{"compound": "aqueous [Sn(C6H6O7)(H2O)]", "system": "distorted seesaw, singlet, ligand bound by 1 alcohol OH and 2 carboxyl O, protonated at carboxyl O and coordinated alcohol O; ligand, in any protonation state: citrate", "method": "ωB97M-V/SMD//B3LYP-D4 with no outer waters", "min. WBI, Sn–O(ligand carboxyl)": 0.42, "largest Wiberg index of the Sn–O bonds to carboxyl donor atoms": 0.45, "Sn–ligand alcohol OH Wiberg bond index": 0.26, "Sn–O(water) Wiberg bond order": 0.24}